Crystal, Symmetry, System, Theory, Remark, Enthalpy of formation [eV per atom]
CdZn2Bi2, P-3m1, -, r2SCAN-L, doubtful: it includes the strain energy of another functional's geometry, 0.10
orthorhombic Sr2Ni4GaGe, "Pmm2, No. 25", 1 + 1 superlattice, PET-OMat-S (machine-learned potential), -, -0.37
NaFeF3, Cmcm, -, GGA-PBEsol, -, -2.18
Ag2CuNiIn4, P-6m2, 2 + 2 superlattice, GGA-PBEsol, -, 0.07
HfTiI5Br, Cm, 1 + 1 superlattice, TM, doubtful: it includes the strain energy of another functional's geometry, -1.20
trigonal YCu3As2, "P-3m1, No. 164", -, SCAN+rVV10, -, -0.57
YNi2B2C, I4/mmm, -, RPA@r2SCAN, -, -0.52
La2Au2AlInGa4, Pmm2, 2 + 2 superlattice, r²SCAN, -, -0.71